DFT results

According to r²SCAN molecular dynamics, the recoil ejection of O from the surface of initially adsorbate-free Al(110) slab with O added at an areal density of 17.8 nm⁻² (kick along the outward normal to the O atom, which has 2 O-Al bonds to the surface and is outermost, 0.90 nm² cell at 0 K, one trajectory after a recoil of 10.77 eV) has a surface-normal KE of O (t = 4.84 fs) of 9.11 eV, a surface-normal KE of O (t = 10.46 fs) of 5.75 eV, a surface-normal KE of O (t = 16.51 fs) of 3.11 eV, a surface-normal KE of O (t = 26.49 fs) of 1.78 eV, a surface-normal KE of O (t = 39.3 fs) of 1.08 eV and a surface-normal KE of O (t = 55.28 fs) of 0.72 eV.